DFT results

Within r2SCAN+rVV10, a shorted thin-film capacitor of wurtzite-structured Al0.67Sc0.33N(0001) with Ti-terminated TiN(111) as top and bottom electrodes (8 cation planes thick, ordered alloy with zigzag chains of the rarer cation, rock-salt TiN strained to fit the film, single domain, with Mg in place of all the outermost cations at its top interface, polarized away from the top interface, at the interface that the polarization points toward) (remark: not checked against measurements; the electrode is strained by up to 5.6%) is found to have an areal density of Sc(film)–Ti(electrode) contacts of 25.3 per nm², a smallest interatomic separation between film-side Sc and electrode-side Ti of 2.79 angstrom, an avg. contact length, film Sc to electrode Ti of 3.69 angstrom, an areal density of Al(film)–Ti(electrode) contacts of 21.7 per nm², a smallest interatomic separation between film-side Al and electrode-side Ti of 2.99 angstrom and an avg. contact length, film Al to electrode Ti of 3.01 angstrom.